At the HSE06 hybrid DFT level, the point defect Sr(Mo) in 2H-MoTe2 (remark: this charge state isn't settled) shows a distance from the Sr atom to its nearest neighbour, Te (charge +1) of 2.99 Å, a displacement of the Sr atom from the lattice site (charge +1) of 0.05 Å, a distance from the Sr atom to its nearest neighbour, Te (charge 0) of 2.99 Å, a displacement of the Sr atom from the lattice site (charge 0) of 0.03 Å, a distance from the Sr atom to its nearest neighbour, Te (charge -1) of 3.01 Å and a displacement of the Sr atom from the lattice site (charge -1) of 0.04 Å.